the gas-phase ion-pair formation e⁻ + InMe(NH3) → InMe⁻ + NH3⁺ + e⁻
functional: CCSD(T)//ωB97X-D3(BJ)
remark: not checked against measurements
0 K thermochemical limit for the reaction: 10.29 eV

Si0.5Ge0.5(100)-2×1 capped with one F per dimer atom, etch step F(g) → F (on its neighbour Ge), with none of the surface's bonds parted (the first reaction of F• near the Ge-Ge back bond of (*Ge)GeF3; once the site has reacted with 2 F2), 1.22 nm² cell
functional: HSE06-D3(BJ)//r2SCAN+rVV10
remark: this method missed its lab check on barriers; a barrierless path may exist; a lower path may exist; another bond may react more easily; its electronic state is in doubt; one random arrangement of the alloy; semilocal DFT tends to lower or remove radicals' barriers; the etchant has already bound at the start; the saddle may be that of another motion
barrier height measured from the initial state of the reaction path: 0.89 eV
transition-state energy relative to the separated reactants: -2.32 eV

a-InGaZnO4 (cooling rate 270 K/ps), O atom (bonded to 2 In and 2 Ga; to 1 In and 2 Ga without the defect; 2.90 Å from the defect) at interstitial H (charge -1; as H on metal; nearest metals Ga at 1.6 Å, Zn at 2.3 Å, Zn at 2.5 Å, In at 3.1 Å and Ga at 3.1 Å)
functional: LAK on r2SCAN geometries
remark: such values missed their lab check; a learned potential made the glass; usually not the lowest form at this charge
¹⁷O quadrupole coupling C_Q (eQV_zz/h): 3.66 MHz

the gas-phase ion-pair formation e⁻ + SiCl(OMe)2 → SiCl(OMe)⁻ + OCH3⁺ (rearranged) + e⁻
functional: ωB97M-V//ωB97X-D3(BJ)
remark: not checked against measurements
0 K thermochemical limit for the reaction: 9.50 eV

LaPt2Si2 (space group P4/nmm, no. 129), r2SCAN structure
functional: r2SCAN + SOC + Boltzmann transport with a constant relaxation time
remark: the same calculation in r2SCAN missed its lab check on Hall coefficients for a constant mean free path; the mean Hall coefficient's sign depends on the scattering that is assumed; so anisotropic that a polycrystal's value can lie far from the mean
low-field Hall coefficient R0 for H ∥ a at T = 295 K: -0.219 ×10⁻¹⁰ m³/C
weak-field ordinary Hall constant at 295 K for a c-axis field (positive if hole-like): -0.605 ×10⁻¹⁰ m³/C
ordinary RH at 295 K (low-field limit, directional average, negative if electron-like): -0.348 ×10⁻¹⁰ m³/C

a-Ga-Zn-O (cation ratio Ga:Zn = 1:2), O atom (bonded to 2 Ga and 1 Zn; 3.09 Å from the defect) at an O vacancy (charge 0; the missing O was bonded to 1 Ga and 2 Zn; nearest metals Zn at 1.4 Å, Ga at 1.5 Å, Zn at 2.2 Å, Ga at 3.2 Å and Ga at 3.5 Å)
functional: r2SCAN meta-GGA
remark: such values missed their lab check; a learned potential made the glass
¹⁷O quadrupole coupling C_Q (eQV_zz/h): 4.00 MHz
quadrupolar asymmetry: 0.70

amorphous 1:3:2 indium-gallium-zinc oxide, O atom (bonded to 1 In, 1 Ga and 1 Zn; 2.87 Å from the defect) at an O vacancy holding one H (charge +1; as H on metal; the missing O was bonded to 2 In, 1 Ga and 1 Zn; nearest metals In at 2.1 Å, In at 2.2 Å, Ga at 2.2 Å, Zn at 2.6 Å and Zn at 3.6 Å)
functional: HSE06 on r2SCAN geometries
remark: such values missed their lab check; a learned potential made the glass
¹⁷O quadrupole coupling C_Q (eQV_zz/h): 4.75 MHz

initial complex formed by ScBr3 and SiH4 en route to Sc(SiH3)Br2 and HBr via gas-phase silylation, singlet
functional: ωB97X-D3(BJ)
relative entropy at 298 K and 1 bar (vs. separated reactants): -111.3 J/(mol K)
bond length d_Sc–H of the additional bond between the two reacting species: 2.08 Å
Mayer bond order (MBO) of the additional Sc–H bond linking the reactants: 0.24
total Hirshfeld charge of the reactant 1 fragment: -0.18 e